* Sc-Ni-Cu compound Sc5Ni2Cu [I4/mcm, tetragonal]: DFT (r2SCAN) total magnetic moment per atom 0.1 μB per atom
* copper gallium chromium telluride (CuGaCr4Te8) [F-43m, cubic]: r2SCAN+rVV10 total magnetic moment per atom 0.8 μB per atom
* GdO6SbTi [P312, trigonal]: DFT (r2SCAN) total magnetic moment per atom 0.8 μB per atom
* MgNi4O5(O2)2 [P2/c]: r2SCAN+U total magnetic moment per atom 0.6 μB per atom
* potassium manganese scandium selenide (K3MnSc3Se8) [R-3m, rhombohedral]: r2SCAN+rVV10 total magnetic moment per atom 0.0 μB per atom
* ClF5Rb2Re [I4mm, tetragonal]: DFT (r2SCAN) total magnetic moment per atom 0.0 μB per atom
* CrPd6Zn5 [Cmmm]: DFT (r2SCAN) total magnetic moment per atom 0.0 μB per atom
* scandium iron palladium carbide (Sc2FePdC) [P4/mmm, tetragonal]: DFT (r2SCAN) total magnetic moment per atom 0.0 μB per atom